Computed values

r²SCAN+rVV10//rev-vdW-DF2 run on adsorbed RuOF4 on Ru(0001) with preadsorbed F at 11.8 atoms/nm², cell cross-section 1.02 nm^2 (remark: the same calculation in rev-vdW-DF2 missed its lab check on clean surfaces) finished: adsorption energy ΔE_ads (exothermic negative) = -0.35 eV
RPBE on r²SCAN geometries run on MoC (P-6m2, #187), vacancy-mediated migration of palladium, substitutional on the Mo site, paired with V_Mo (remark: not checked against measurements; activation energies built on it missed their lab check) finished: migration barrier within the (001) plane = 3.15 eV, upper bound on the migration barrier for three-dimensional diffusion = 3.42 eV, highest saddle-point energy for solute jumps, relative to the most stable solute–vacancy pair = 2.83 eV
PBE0-D3(BJ)/SMD//B3LYP-D4 run on Si–O bond cleavage in SiF3-OSi(OH)3 (SiO2 cluster model) by HO2⁻ in aqueous solution with the anion's O–O bond left intact, 3 additional explicit water molecules, 1 M etchant, associative mechanism (remark: this method missed its lab check; the change with temperature is unreliable) finished: log₁₀(k_TST/s⁻¹) per bond (80 °C, [etchant] = 1 M) = 5.4
optB88-vdW//rev-vdW-DF2 run on elementary step SiH2Cl2* → SiHCl2* + H* on the Co/Si-terminated CoSi(100) surface precovered by 0.6 iPr-dad nm⁻², 1.56 nm² cell, iPr-dad: 1,4-diisopropyl-1,4-diazabutadiene (remark: the same calculation in rev-vdW-DF2 missed its lab check on clean surfaces' barriers; an adsorbed state may be short-lived) finished: forward barrier Ea,fwd, referenced to the adsorbed reactant = 0.33 eV